compound	space group	system	method	remark	result
AlMe2(OiPr) adsorbed on Si0.5Ge0.5(100)-(2×1), with one Cl on each dimer atom	-	coverage 0.82 per nm², intact	r2SCAN+rVV10	one random arrangement of the alloy; at best metastable, as a reacted form is lower in r2SCAN+rVV10	adsorbate charge state from Bader charge analysis (net charge, electron gain negative) 0.02 e; VL shift upon adsorption 0.21 eV
protolytic elimination of HI from NbI$_5$ + HCl to form NbClI$_4$ in the gas phase	-	-	ωB97M-V//ωB97X-D3(BJ)	this method missed its lab check on activation energies	enthalpy of activation at 298 K (singlet pathway, from separated reactants) 23.2 kJ/mol
TiSi$_2$	Fddd	Ta interstitial migration, axes a < b < c	r²SCAN	not checked against measurements; a lower, disordered structure isn't counted	activation energy for migration in the [101] direction 1.52 eV; E$_m$ (3D) 1.73 eV; solution energy at the highest saddle point, relative to bulk Ta 4.28 eV; true interstitial energy above the ground-state configuration on a host lattice site 0.39 eV; E$_m$ for the direct interstitial mechanism, solute never residing on a host site 1.34 eV
LuSi as a non-crystalline solid	-	melt-quenched, atoms at rest	r2SCAN + Kubo-Greenwood on PBEsol geometries	this method missed its lab check on glasses; a learned potential made the glass	resistivity at 0 K 271 μΩ·cm
bare Mo(110)	-	reaction Mo(PhEt)2 → Mo(PhEt)* + PhEt* (Mo(PhEt)2 = bis(ethylbenzene)molybdenum) at a full inhibitor layer of butanethiol (bound by BuSH → C4H9S* + ½ H2; 5.9 per nm²), 1.54 nm² cell	r2SCAN+rVV10	not checked against measurements; a structure isn't fully relaxed; a surface atom is drawn up, over an unknown barrier; the top may be a constrained point on the way into the layer	energy of the transition state with respect to the separated reactants 9.25 eV; transition-state destabilization by the inhibitor (positive if raised), inhibited minus uninhibited surface at their respective best sites 12.51 eV
amorphous HfO2 with 6.7 OH per nm²	-	reaction PCl3 → PCl2* + Cl*, 1.19 nm² cell	ωB97M-V//r2SCAN+rVV10	r2SCAN+rVV10 missed its lab check on barriers; an unconfirmed saddle; one patch of a glass that a learned potential made; other bonds change too	reaction barrier from the adsorbed state 0.48 eV; energy of the transition state with respect to the separated reactants -0.39 eV
a 3-atom Ta cluster on bare Si(100), with buckled dimers (p(2×2))	-	lowest form found, unreacted with the surface	GGA-PBEsol	the same calculation in r2SCAN+rVV10 missed its lab check; an atom lies within the surface; rests on an intact structure that is metastable against reacting with the surface; the flat form isn't level	formation energy per atom relative to the bulk metal 1.41 eV; cluster binding energy per atom with respect to atoms in vacuum (> 0 if bound) 7.52 eV
clean Ge(100)-p(2×2) surface with asymmetric dimers	-	Cl atom (in CH3AlCl; bonded to Al) of reacted AlMe2Cl (split into CH3AlCl (on Ge) and CH3 (on Ge)), coverage 0.78 per nm²	HSE06 ΔSCF on r2SCAN+rVV10 geometries	its lab check passed, but had no case like this; other products may be lower	Cl 2p3/2 core-level binding energy (CLBE, from the surface's pre-adsorption vacuum level, aligned to one measured peak) 203.17 eV